Calculations on tetragonal LaSiGeTaO₈ (I-4m2) ((100) plane strained biaxially by +0.75%) with PBEsol yield an energy relative to the unstrained cell of 1.789 meV/atom and a mean in-plane stress, positive in tension of 3.280 GPa.

With PET-OMat-S (machine-learned potential), we obtain for monoclinic Al$_{2}$AsBN$_{4}$ (Pm) (+1.5% biaxial strain in the (001) plane, other dimensions held) an energy relative to the unstrained cell of 6.417 meV/atom and a mean in-plane stress, positive in tension of 6.786 GPa.

With PET-OMAD-S (machine-learned potential), we obtain for orthorhombic O$_{6}$Pb$_{2}$SnZr (Pmm2) (+1.2% biaxial strain in the (010) plane) an energy relative to the unstrained cell of 2.965 meV/atom and a mean in-plane stress, positive in tension of 2.762 GPa.

With PBE, we obtain for LaYScAlO6 (R3) (+2.4% biaxial strain in the (10-10) plane, other dimensions held) an energy relative to the unstrained cell of 13.30 meV/atom and a mean in-plane stress, positive in tension of 7.289 GPa.

With PET-OMat-S (machine-learned potential), we obtain for hexagonal CTi (P6$_{3}$/mmc) (-2% biaxial strain in the (10-10) plane) an energy relative to the unstrained cell of 10.20 meV/atom and a mean in-plane stress, positive in tension of -6.821 GPa.

Calculations on cubic Cd$_{3}$O$_{4}$Zn (P$\bar{4}$3m) (+1.5% uniaxial strain along [001]) with PBE yield an energy relative to the unstrained cell of 0.298 meV/atom and a uniaxial stress, positive in tension of 0.464 GPa.

Calculations on orthorhombic C$_{2}$TaZr (Pmm2) (-1% biaxial strain in the (010) plane) with MACE-MPA-0 (machine-learned potential) yield an energy relative to the unstrained cell of 3.588 meV/atom and a mean in-plane stress, positive in tension of -4.639 GPa.

Calculations on tetragonal FeNi$_{3}$Pt$_{2}$ (P4/mmm) (+2% biaxial strain in the (001) plane) with PET-OMat-S (machine-learned potential) yield an energy relative to the unstrained cell of 4.994 meV/atom and a mean in-plane stress, positive in tension of 2.835 GPa.

With SevenNet-l3i5+D3(BJ) (machine-learned potential), we obtain for trigonal LaLuO$_{3}$ (P3m1) (-0.8% uniaxial strain along [0001]) an energy relative to the unstrained cell of 0.312 meV/atom and a uniaxial stress, positive in tension of -0.875 GPa.

Calculations on trigonal Au$_{3}$CsSe$_{2}$ (P$\bar{3}$m1) (-2.25% biaxial strain in the (10-10) plane, other dimensions held) with r2SCAN yield an energy relative to the unstrained cell of 3.110 meV/atom and a mean in-plane stress, positive in tension of -0.765 GPa.

Calculations on 4H-SZn (P6$_{3}$mc) (+1.5% biaxial strain in the (0001) plane) with Stillinger-Weber (force field) yield an energy relative to the unstrained cell of 2.518 meV/atom and a mean in-plane stress, positive in tension of 1.367 GPa.

Calculations on layered α-AlLiO$_{2}$ (-0.5% biaxial strain in the (11-20) plane) with rigid-ion Morse (force field) yield an energy relative to the unstrained cell of 0.464 meV/atom and a mean in-plane stress, positive in tension of -1.887 GPa.

With rVV10, we obtain for h-BN (P63/mmc) (+2.4% biaxial strain in the (0001) plane) an energy relative to the unstrained cell of 32.17 meV/atom and a mean in-plane stress, positive in tension of 22.29 GPa.

Calculations on monoclinic CHf$_{2}$N$_{3}$Nb$_{2}$ (Pm) (+1.5% biaxial strain in the (001) plane) with PET-OMat-S (machine-learned potential) yield an energy relative to the unstrained cell of 7.699 meV/atom and a mean in-plane stress, positive in tension of 7.046 GPa.

With rigid-ion Morse (force field), we obtain for monoclinic Mg$_{5}$O$_{7}$Zn$_{2}$ (C2/m) (+1.5% biaxial strain in the (100) plane) an energy relative to the unstrained cell of 4.405 meV/atom and a mean in-plane stress, positive in tension of 4.891 GPa.

Calculations on orthorhombic Ge$_{2}$N$_{2}$O (Cmc2$_{1}$) (+1.6% biaxial strain in the (001) plane) with PET-OMat-S (machine-learned potential) yield an energy relative to the unstrained cell of 5.779 meV/atom and a mean in-plane stress, positive in tension of 3.966 GPa.

With PBEsol+SOC, we obtain for trigonal Cd$_{3}$S$_{2}$Se (P$\bar{3}$m1) (+1.5% biaxial strain in the (10-10) plane) (remark: doubtful: it includes the strain energy of another functional's geometry) an energy relative to the unstrained cell of 4.166 meV/atom.

Calculations on tetragonal O$_{3}$SrTi (P4/mbm) (+1.6% biaxial strain in the (110) plane) with PBEsol yield an energy relative to the unstrained cell of 6.657 meV/atom and a mean in-plane stress, positive in tension of 5.745 GPa.

With PBEsol, we obtain for Cr3Si-type Mo$_{3}$Si (+4.5% shear strain between [110] and [001]) an energy relative to the unstrained cell of 10.93 meV/atom and a shear stress of 5.387 GPa.

Calculations on B2 ScAl (Pm-3m) (-1.5% biaxial strain in the (001) plane, other dimensions held) with MACE-MPA-0 (machine-learned potential) yield an energy relative to the unstrained cell of 5.344 meV/atom and a mean in-plane stress, positive in tension of -3.013 GPa.

With MACE-MPA-0 (machine-learned potential), we obtain for monoclinic Co$_{2}$Mn$_{3}$Ni$_{7}$ (P2/m) (+1.6% biaxial strain in the (001) plane) an energy relative to the unstrained cell of 6.576 meV/atom and a mean in-plane stress, positive in tension of 5.645 GPa.

With MACE-MPA-0 (machine-learned potential), we obtain for CuCrS2 (R3m) (-2% biaxial strain in the (0001) plane) an energy relative to the unstrained cell of 6.624 meV/atom and a mean in-plane stress, positive in tension of -3.218 GPa.

Calculations on rhombohedral HgO$_{3}$Pb (R32) (+2% biaxial strain in the (0001) plane, other dimensions held) with PET-OMAD-S (machine-learned potential) yield an energy relative to the unstrained cell of 10.61 meV/atom and a mean in-plane stress, positive in tension of 5.589 GPa.

Calculations on LaYSc2O6 (P-3m1) (-1% biaxial strain in the (0001) plane) with r2SCAN yield an energy relative to the unstrained cell of 2.410 meV/atom and a mean in-plane stress, positive in tension of -2.607 GPa.